Relaxed structures from a DFT study of randomly placed Cl atoms on Si sites in NiSi2 (Fm-3m); 2.9 per 100 lattice sites, or 4% of the Si sites

They can include metastable forms, forms that only their symmetry keeps from distorting, and reference structures, such as a clean host or a free molecule. Many lattices were held, and may come from another functional. Learned potentials proposed many of the starting structures, and made any amorphous part.

A periodic cell (6 Cl, 69 Ni and 132 Si atoms), relaxed in PBEsol with the lattice free:
207
Lattice="5.397 -8.0861 8.0938 -10.8601 -8.1913 -2.7591 8.0899 -8.1721 -10.8745" pbc="T T T"
Si -1.384 -15.035 -12.235
Ni -0.082 -16.449 -10.961
Ni 2.627 -13.495 -11.049
Ni -2.672 -13.673 -10.864
Ni 5.44 -10.82 -10.852
Si -1.393 -17.689 -9.562
Si 1.302 -17.722 -9.573
Si -4.069 -14.988 -9.568
Si -1.255 -14.998 -9.537
Si -1.392 -12.268 -9.514
Si 1.257 -12.16 -9.517
Si 4.001 -12.155 -9.513
Si 6.739 -12.167 -9.485
Si 4.047 -9.506 -9.485
Si 6.771 -9.488 -9.501
Cl 2.186 -14.742 -9.306
Ni -0.063 -19.099 -8.224
Ni -2.757 -16.331 -8.229
Ni -5.46 -13.667 -8.219
Ni -2.799 -10.893 -8.186
Ni 8.122 -10.861 -8.156
Ni 2.64 -16.49 -8.059
Ni -0.097 -13.534 -8.087
Ni 2.644 -10.826 -8.148
Ni 5.421 -8.174 -8.135
Ni 5.392 -13.403 -7.985
Si 1.357 -20.407 -6.895
Si -1.409 -17.674 -6.896
Si -4.1 -14.983 -6.876
Si -1.402 -14.977 -6.871
Si -6.833 -12.289 -6.927
Si -4.132 -12.284 -6.879
Si 1.229 -17.721 -6.824
Si 4.057 -17.704 -6.819
Si 3.986 -14.958 -6.767
Si 6.686 -14.961 -6.774
Si -1.425 -12.218 -6.805
Si 1.308 -12.243 -6.784
Si 3.946 -12.191 -6.75
Si 9.444 -12.241 -6.845
Si -1.399 -9.576 -6.839
Si -4.138 -9.544 -6.848
Si 1.301 -9.521 -6.792
Si 4.03 -9.51 -6.809
Si 6.76 -9.51 -6.796
Si 4.045 -6.804 -6.824
Si 1.27 -14.989 -6.745
Si 6.758 -12.145 -6.75
Ni -5.501 -10.936 -5.555
Ni 2.641 -19.035 -5.496
Ni -0.114 -16.348 -5.456
Ni -2.784 -13.618 -5.523
Ni 8.064 -13.619 -5.507
Ni -0.04 -10.885 -5.463
Ni -2.731 -8.267 -5.477
Ni 2.681 -8.167 -5.472
Ni 5.376 -16.312 -5.444
Ni 2.627 -13.582 -5.416
Ni 5.371 -10.839 -5.433
Cl -0.992 -19.985 -4.578
Si 9.399 -12.256 -4.266
Si 3.966 -17.636 -4.172
Si -4.149 -14.949 -4.178
Si 12.172 -14.901 -4.152
Si -6.854 -12.277 -4.196
Si -4.142 -12.272 -4.192
Si -1.409 -12.26 -4.153
Si -6.872 -9.63 -4.198
Si -4.146 -9.575 -4.186
Si 1.468 -20.418 -4.113
Si 4.044 -20.359 -4.142
Si 1.317 -17.651 -4.142
Si 6.702 -17.603 -4.082
Si 9.456 -17.554 -4.069
Si -1.504 -17.53 -4.109
Si -1.461 -14.955 -4.145
Si 6.741 -14.956 -4.125
Si 1.251 -14.94 -4.126
Si 4.014 -14.933 -4.14
Si 9.431 -14.9 -4.078
Si 4.002 -12.229 -4.099
Si 6.734 -12.225 -4.118
Si -1.391 -9.561 -4.125
Si 1.314 -9.544 -4.123
Si 4.047 -9.474 -4.113
Si 6.712 -9.458 -4.133
Si -4.126 -6.908 -4.143
Si -1.432 -6.817 -4.149
Si 1.34 -6.808 -4.14
Si 4.024 -6.806 -4.13
Si 1.313 -4.089 -4.107
Si 6.62 -20.244 -4.031
Si 1.29 -12.231 -4.003
Ni -5.513 -13.601 -2.854
Ni -2.815 -10.931 -2.86
Ni -5.544 -8.298 -2.853
Ni -0.042 -8.125 -2.868
Ni -2.858 -16.272 -2.776
Ni 2.647 -16.279 -2.822
Ni -0.143 -13.641 -2.816
Ni 5.415 -13.617 -2.828
Ni 10.883 -13.607 -2.8
Ni -8.195 -10.942 -2.818
Ni 2.741 -10.8 -2.822
Ni 8.025 -10.791 -2.837
Ni 5.391 -8.113 -2.759
Ni -2.748 -5.458 -2.791
Ni 2.677 -5.433 -2.797
Ni -0.006 -18.976 -2.748
Ni 5.257 -18.889 -2.743
Ni 8.082 -16.268 -2.724
Si -1.418 -9.542 -1.557
Si -4.217 -6.838 -1.555
Si 1.304 -20.388 -1.458
Si -1.473 -17.692 -1.49
Si 1.296 -17.611 -1.467
Si -4.183 -14.935 -1.477
Si -1.449 -14.942 -1.461
Si 4.031 -14.948 -1.481
Si -6.847 -12.278 -1.472
Si -4.143 -12.265 -1.503
Si 4.113 -12.254 -1.455
Si -4.205 -9.627 -1.498
Si 1.282 -9.442 -1.469
Si 1.281 -6.796 -1.469
Si 3.952 -17.595 -1.404
Si 6.684 -17.606 -1.42
Si 1.277 -14.926 -1.445
Si 6.725 -14.914 -1.396
Si 9.435 -14.883 -1.385
Si 12.178 -14.895 -1.381
Si -1.429 -12.236 -1.441
Si 6.733 -12.223 -1.437
Si -9.502 -9.558 -1.438
Si -6.842 -9.58 -1.429
Si 4.01 -9.496 -1.432
Si 6.723 -9.491 -1.42
Si -6.817 -6.874 -1.383
Si -1.402 -6.85 -1.448
Si 4.027 -6.77 -1.45
Si -1.404 -4.102 -1.381
Si 1.324 -4.1 -1.411
Si 1.298 -1.391 -1.37
Si -4.023 -4.047 -1.267
Cl 1.542 -11.999 -0.477
Ni -2.841 -8.341 -0.308
Ni -0.126 -16.368 -0.154
Ni -2.869 -13.608 -0.166
Ni 5.343 -16.282 -0.06
Ni 2.8 -13.732 -0.058
Ni -5.512 -10.99 -0.129
Ni 5.387 -10.832 -0.095
Ni -0.196 -10.736 -0.116
Ni 2.681 -8.08 -0.123
Ni -0.02 -5.445 -0.058
Ni 8.016 -13.596 -0.011
Si -1.54 -15.024 1.144
Si -1.473 -17.684 1.205
Si 1.282 -15.036 1.206
Si -4.158 -14.946 1.219
Si -1.533 -12.243 1.199
Si -4.178 -9.596 1.224
Si 4.04 -9.445 1.205
Cl -3.151 -6.803 1.204
Si 4.035 -14.944 1.342
Si 6.689 -14.923 1.292
Si -6.838 -12.244 1.258
Si -4.094 -12.213 1.266
Si 4.058 -12.197 1.284
Si 6.698 -12.201 1.272
Si 9.409 -12.199 1.27
Si -1.429 -9.493 1.288
Si 6.692 -9.482 1.281
Si 1.278 -9.41 1.253
Si 1.393 -6.802 1.288
Si 4.023 -6.757 1.268
Si 1.322 -4.06 1.31
Si -1.104 -6.495 1.576
Cl 1.061 -12.108 2.327
Ni -2.881 -16.384 2.542
Ni -0.249 -13.897 2.516
Ni -5.459 -13.581 2.57
Ni -2.805 -10.831 2.609
Ni 8.027 -10.834 2.631
Ni 5.36 -8.093 2.624
Ni 5.391 -13.555 2.666
Ni 2.846 -10.615 2.688
Ni -0.046 -8.084 2.673
Ni 2.674 -5.422 2.655
Si -1.55 -15.155 3.947
Si -4.114 -14.914 3.945
Si -4.111 -12.207 3.962
Si 4.087 -12.167 3.972
Si -1.405 -9.515 3.993
Si 6.672 -9.503 3.964
Si 1.334 -9.354 4.032
Si 1.326 -6.749 4.027
Si 4.034 -6.735 4.015
Si 4.083 -9.375 4.064
Cl -0.946 -12.71 4.363
Si 1.655 -11.8 4.352
Ni -5.447 -16.257 5.327
Ni -2.83 -13.61 5.363
Ni 5.36 -10.831 5.377
Ni 2.696 -8.053 5.41
Ni 0.027 -10.674 5.497
Si 4.053 -9.434 6.733

A periodic cell (6 Cl, 69 Ni and 132 Si atoms), relaxed in PBEsol with the lattice free:
207
Lattice="8.1318 8.168 -5.469 -10.8242 8.151 -2.7325 -0.0128 8.0931 13.5409" pbc="T T T"
Si -4.011 14.953 -6.854
Si -1.375 14.949 -6.779
Ni 8.124 8.192 -5.414
Ni -2.719 13.585 -5.438
Ni -0.05 10.795 -5.349
Si -1.334 14.953 -4.156
Si 4.108 6.8 -4.135
Si 1.35 9.448 -4.1
Si -4.069 9.519 -4.108
Si 4.075 9.526 -4.139
Si 6.801 9.542 -4.12
Si -4.085 12.233 -4.099
Si -1.413 12.212 -4.087
Si 1.355 12.203 -4.058
Si 4.02 12.18 -4.111
Si -4.083 14.942 -4.143
Si 1.361 14.999 -4.146
Si -1.377 9.476 -4.044
Cl -7.204 12.638 -3.719
Ni 2.665 5.491 -2.842
Ni 5.454 8.216 -2.809
Ni 2.668 10.783 -2.76
Ni -0.018 13.573 -2.788
Ni -2.71 16.292 -2.799
Ni -5.406 8.131 -2.689
Ni -0.007 8.112 -2.731
Ni -8.176 10.83 -2.679
Ni -2.725 10.85 -2.727
Ni -5.375 13.665 -2.688
Si -1.438 14.935 -1.45
Cl 3.116 14.97 -1.481
Si -1.337 17.659 -1.453
Si 1.204 3.992 -1.448
Si -1.388 4.056 -1.378
Si 1.353 6.779 -1.392
Si 4.103 6.961 -1.442
Si -9.468 9.468 -1.383
Si -6.77 9.506 -1.388
Si -4.062 9.498 -1.378
Si -1.351 9.494 -1.407
Si 1.334 9.458 -1.375
Si 4.07 9.518 -1.406
Si 6.8 9.51 -1.418
Si 1.345 12.124 -1.38
Si 4.068 12.122 -1.399
Si -4.081 12.219 -1.412
Si -1.362 12.195 -1.398
Si -4.058 14.964 -1.384
Si -4.052 17.616 -1.41
Si -4.047 4.08 -1.326
Si -6.791 6.775 -1.296
Si -4.089 6.768 -1.343
Si -1.313 6.765 -1.343
Si -6.743 12.195 -1.229
Si 1.058 14.643 -1.159
Ni 0.043 5.373 -0.053
Ni -2.661 8.142 -0.095
Ni -2.708 13.576 -0.056
Ni -0.009 16.287 -0.111
Ni -2.701 18.962 -0.085
Ni -2.702 2.724 0.014
Ni -5.416 5.395 0.032
Ni -8.131 8.187 -0.002
Ni 2.711 8.151 -0.029
Ni -5.376 10.845 -0.001
Ni -0.022 10.832 -0.038
Ni 5.442 10.782 -0.027
Ni -5.406 16.283 0.002
Ni 2.648 13.346 0.14
Si -1.288 4.027 1.336
Si -1.333 6.744 1.316
Si -4.003 6.793 1.267
Si 1.35 6.759 1.326
Si -9.468 9.496 1.343
Si -3.94 9.543 1.275
Si -1.35 9.475 1.325
Si 1.372 9.496 1.321
Si 4.076 9.468 1.341
Si -6.809 9.554 1.309
Si 4.119 12.142 1.34
Si -9.511 12.245 1.333
Si -6.78 12.205 1.338
Si -4.042 12.221 1.314
Si -1.329 12.238 1.3
Si 6.768 12.198 1.297
Si -6.805 14.92 1.323
Si -4.069 14.899 1.314
Si -1.34 14.929 1.299
Si 1.349 14.908 1.338
Si -4.04 17.64 1.304
Si -1.353 17.617 1.272
Si 1.355 17.647 1.262
Si -1.31 20.345 1.28
Si 1.335 4.051 1.389
Si 4.042 6.806 1.371
Si 1.317 12.099 1.414
Si 4.059 14.91 1.366
Ni -5.36 8.335 2.481
Ni -2.702 5.253 2.564
Ni 0.04 8.169 2.614
Ni -2.702 16.258 2.646
Ni 2.648 16.281 2.646
Ni -0.027 18.929 2.581
Ni -2.705 21.608 2.576
Ni 0.04 2.661 2.713
Ni 2.69 5.431 2.716
Ni 2.753 10.808 2.718
Ni -8.155 10.895 2.678
Ni -2.644 10.924 2.654
Ni -5.431 13.536 2.667
Ni 5.427 13.506 2.676
Ni 0.015 13.59 2.68
Ni -5.387 19 2.657
Si 1.358 9.449 4.022
Si -6.776 9.503 3.983
Si -1.329 9.507 4.022
Si -4.031 9.589 4.007
Si -4.064 12.182 4.012
Si -1.312 12.218 4.006
Si 1.411 12.243 4.002
Si 4.088 12.2 4.035
Si 6.786 12.157 3.996
Si 6.81 14.789 4.015
Si -6.792 14.888 3.991
Si -4.053 14.892 3.983
Si -1.357 14.915 4.011
Si 4.075 14.939 3.955
Si 1.354 14.961 4.029
Si -6.751 17.631 3.975
Si -4.068 17.601 3.99
Si -1.35 17.64 3.99
Si 1.322 17.666 4.002
Si -1.381 20.224 4.047
Si -3.987 20.338 4.005
Si -1.332 3.971 4.054
Si 1.248 6.769 4.057
Si 4.061 9.472 4.07
Si -9.487 12.186 4.069
Si -6.795 12.199 4.055
Cl -2.207 6.59 4.233
Ni 0.087 10.919 5.309
Ni -2.699 13.533 5.341
Ni 2.751 13.619 5.343
Ni -5.414 16.233 5.303
Ni 5.402 16.244 5.341
Ni 2.692 8.109 5.414
Ni -5.458 10.874 5.375
Ni -8.132 13.546 5.36
Ni -0.027 16.275 5.368
Ni -2.768 18.878 5.386
Ni 0.024 5.353 5.495
Ni -2.764 8.276 5.521
Ni 2.73 18.955 5.453
Ni -0.08 21.499 5.662
Si -1.272 9.541 6.598
Si -6.757 14.909 6.64
Si -6.699 17.738 6.591
Si 1.355 9.519 6.705
Si -4.069 12.192 6.702
Si -1.311 12.196 6.687
Si 1.396 12.257 6.682
Si 4.109 12.251 6.702
Si -9.484 14.942 6.684
Si -4.008 14.934 6.66
Si -1.35 14.9 6.704
Si 1.371 14.929 6.696
Si 4.136 14.921 6.704
Si 6.895 14.907 6.685
Si -4.066 17.55 6.717
Si -1.374 17.595 6.74
Si 1.324 17.626 6.731
Si 4.104 17.616 6.708
Si -4.06 20.345 6.699
Si -1.364 6.794 6.842
Si 1.332 6.757 6.76
Si -4.137 9.515 6.77
Si -6.779 12.211 6.786
Si -1.449 20.213 6.801
Si 1.317 20.231 6.957
Ni -8.028 16.459 7.865
Ni -2.688 10.87 7.995
Ni 2.753 10.914 7.977
Ni -5.293 13.635 8.007
Ni 0.026 13.584 8.044
Ni 5.473 13.572 8.037
Ni 2.738 16.26 8.035
Ni -5.336 18.953 8.005
Ni 0.05 8.159 8.056
Ni -2.676 16.23 8.094
Si -6.45 15.298 9.108
Cl -1.408 9.426 9.437
Si -4.211 9.496 9.448
Si 1.453 9.565 9.361
Si -3.902 12.174 9.428
Si 1.345 12.167 9.401
Si 4.108 12.214 9.415
Si -1.345 12.309 9.417
Cl -8.513 14.692 9.394
Si 1.359 14.93 9.402
Si -6.752 17.737 9.405
Si -3.97 14.902 9.483
Si -1.342 14.88 9.452
Cl -6.406 12.671 9.933
Ni -0.09 10.835 10.752
Ni -2.706 13.565 10.874
Si 1.32 9.467 12.109
Si -1.355 9.416 12.279

A periodic cell (6 Cl, 69 Ni and 132 Si atoms), relaxed in PBEsol with the lattice free:
207
Lattice="-2.6567 -13.529 0.0521 -10.8913 2.7896 -8.1524 5.4191 -2.675 -13.5136" pbc="T T T"
Cl -7.254 -9.863 -20.761
Si -6.766 -6.714 -20.291
Si -6.797 -3.97 -20.3
Si -4.052 -1.335 -20.273
Si -6.646 -12.392 -20.163
Ni -5.362 -7.998 -18.855
Ni -2.725 -5.278 -18.912
Ni -5.445 -2.616 -18.94
Ni -5.282 -13.608 -18.784
Ni -7.902 -11.026 -18.841
Si -4.065 -9.411 -17.557
Si -6.799 -6.699 -17.603
Si -4.063 -6.665 -17.565
Si -1.415 -6.678 -17.556
Si -6.779 -3.982 -17.591
Si -4.086 -3.96 -17.566
Si -6.775 -1.249 -17.615
Si -9.435 -12.154 -17.531
Si -6.639 -12.195 -17.47
Si -3.996 -12.14 -17.491
Si -6.661 -9.431 -17.51
Si -1.389 -3.976 -17.541
Si -1.308 -1.354 -17.509
Si -4.062 -1.332 -17.541
Ni -8.124 -2.623 -16.255
Ni -0.03 -10.743 -16.166
Ni -2.727 -8.047 -16.196
Ni -5.419 -5.306 -16.235
Ni -2.714 -2.652 -16.168
Ni -5.421 0.019 -16.212
Ni -2.674 -13.483 -16.118
Ni -5.331 -10.792 -16.139
Ni -8.067 -7.96 -16.149
Ni -0.116 -5.349 -16.147
Si -9.456 -12.095 -14.884
Si 1.311 -12.135 -14.907
Si -9.445 -9.422 -14.949
Si -6.78 -9.403 -14.907
Si 1.269 -9.267 -14.895
Si -4.097 -6.683 -14.878
Si -6.74 -6.639 -14.857
Si -6.762 -3.943 -14.9
Si -6.786 -1.292 -14.877
Si -4.073 -1.29 -14.854
Si -1.314 -14.818 -14.767
Si -6.727 -12.131 -14.842
Si -4.03 -12.121 -14.807
Si -1.345 -12.116 -14.794
Si -4.052 -9.402 -14.837
Si -1.379 -9.383 -14.836
Si -1.435 -6.671 -14.824
Si 1.306 -6.656 -14.844
Si -9.33 -6.628 -14.806
Si -4.095 -3.972 -14.849
Si -1.404 -3.993 -14.792
Si 1.362 -4.024 -14.838
Si -1.356 -1.306 -14.832
Ni 2.607 -10.568 -13.637
Ni -5.38 -13.466 -13.476
Ni -8.08 -10.788 -13.539
Ni -2.711 -10.749 -13.478
Ni -5.437 -8.049 -13.54
Ni -0.069 -7.975 -13.487
Ni 2.701 -5.393 -13.473
Ni -2.796 -5.328 -13.503
Ni -8.05 -5.241 -13.518
Ni 0.006 -2.67 -13.507
Ni -5.432 -2.617 -13.515
Ni -8.103 0.064 -13.547
Ni 0.053 -13.495 -13.437
Si 1.068 -11.774 -12.424
Si -9.444 -12.108 -12.168
Si -9.454 -9.42 -12.21
Si -6.759 -9.429 -12.179
Si -4.126 -9.412 -12.174
Si -1.476 -9.286 -12.18
Si 1.331 -9.293 -12.151
Si -6.806 -6.685 -12.162
Si -9.482 -6.622 -12.178
Si -4.163 -6.647 -12.17
Si 4.105 -4.063 -12.187
Si -9.423 -3.87 -12.23
Si -4.089 -1.262 -12.176
Si -1.377 -1.323 -12.175
Si 1.378 -1.335 -12.151
Si -9.48 -1.237 -12.175
Si -6.762 -1.249 -12.182
Si 1.468 -14.913 -12.116
Si -6.751 -12.108 -12.149
Si -4.042 -12.128 -12.127
Si -1.396 -12.098 -12.113
Si -1.455 -6.659 -12.135
Si 1.386 -6.728 -12.135
Si -4.111 -3.982 -12.137
Si -1.383 -4.003 -12.138
Si 1.332 -4.037 -12.146
Si -6.767 -3.945 -12.138
Ni -10.895 -5.034 -11.028
Ni -0.17 -10.55 -10.856
Ni -8.101 -8.113 -10.89
Ni -2.895 -8 -10.858
Ni 2.761 -2.721 -10.868
Ni -2.787 -2.603 -10.866
Ni -2.679 -13.507 -10.817
Ni -10.772 -10.792 -10.847
Ni -5.396 -10.791 -10.788
Ni 2.782 -8.083 -10.806
Ni 0.031 -5.46 -10.839
Ni -5.488 -5.328 -10.805
Ni -8.078 -2.562 -10.83
Ni -5.429 0.102 -10.829
Cl 1.662 -12.069 -10.372
Si -1.519 -9.362 -9.575
Si -4.02 -12.177 -9.463
Si -12.139 -9.462 -9.461
Si -6.792 -9.403 -9.463
Si 1.409 -6.768 -9.459
Si -6.921 -6.692 -9.457
Si -6.792 -3.981 -9.46
Si -4.098 -3.985 -9.461
Si 1.538 -4.043 -9.49
Si -9.45 -3.904 -9.488
Si -9.464 -1.29 -9.465
Si -4.072 -1.287 -9.475
Si -1.348 -1.343 -9.507
Si 1.382 -1.331 -9.528
Si -6.764 -1.247 -9.474
Si -9.469 1.417 -9.517
Si -9.435 -12.084 -9.434
Si -6.709 -12.134 -9.418
Si -1.327 -12.145 -9.429
Si -9.414 -9.463 -9.45
Si -4.131 -9.389 -9.424
Si 1.399 -9.385 -9.403
Si -1.456 -6.89 -9.42
Si -4.186 -6.669 -9.441
Cl -10.462 -6.575 -9.206
Cl -1.018 -4.421 -9.099
Ni -2.801 -10.796 -8.141
Ni -5.496 -8.037 -8.095
Ni 0.058 -7.976 -8.079
Ni 0.118 -2.677 -8.128
Ni -10.844 -2.589 -8.111
Ni -5.461 -2.608 -8.132
Ni -8.11 0.076 -8.121
Ni -2.697 0.052 -8.132
Ni -10.823 2.694 -8.143
Ni 0.017 -13.612 -8.05
Ni -8.036 -10.816 -8.049
Ni -2.827 -5.402 -8.035
Ni -8.081 -5.256 -8.047
Ni -10.746 -8.364 -7.913
Cl -0.926 -9.861 -7.134
Si -1.334 -1.384 -6.944
Si -9.526 -4.01 -6.768
Si -4.143 -3.997 -6.774
Si 1.422 -4.031 -6.751
Si -9.484 -1.292 -6.77
Si -6.778 -1.287 -6.762
Si -4.073 -1.31 -6.797
Si -6.722 1.358 -6.754
Si -1.303 -12.321 -6.728
Si -6.692 -12.16 -6.699
Si -4.006 -12.12 -6.704
Si -6.716 -9.429 -6.705
Si -4.078 -9.392 -6.738
Si -6.841 -6.7 -6.743
Si -4.132 -6.732 -6.717
Si -1.387 -6.72 -6.702
Si 1.396 -6.725 -6.714
Si -6.782 -3.953 -6.735
Si 1.384 -1.393 -6.713
Si -9.375 -9.519 -6.629
Si -9.434 -6.759 -6.646
Si -1.384 -4.014 -6.579
Ni -2.628 -13.517 -5.372
Ni -5.471 -5.337 -5.376
Ni 0.072 -5.328 -5.404
Ni -2.828 -2.698 -5.415
Ni -5.393 0.016 -5.398
Ni 0.103 -10.886 -5.336
Ni -5.399 -10.788 -5.33
Ni -8.059 -8.121 -5.304
Ni -2.802 -7.992 -5.327
Cl -1.74 -0.935 -4.389
Si -1.309 -9.375 -4.141
Si -1.409 -6.583 -4.119
Si 1.373 -1.387 -4.05
Si -1.276 -12.174 -3.982
Si -6.732 -12.136 -3.962
Si -3.971 -11.983 -3.974
Si -6.748 -9.458 -3.981
Si -4.026 -9.399 -4.013
Si -6.772 -6.719 -4.012
Si -4.112 -6.671 -4.008
Si -4.123 -3.98 -4.016
Si -1.331 -3.978 -4.021
Si -4.241 -1.352 -3.974
Ni -2.748 -5.286 -2.686
Ni -2.612 -10.798 -2.604
Ni 0.092 -2.761 -2.626
Ni -2.743 0.078 -2.592
Si -1.603 -9.054 -1.69
Si -1.332 -6.59 -1.375
Si -1.324 -4.006 -1.318
Si -1.325 -1.385 -1.341
Si -3.933 -12.182 -1.239
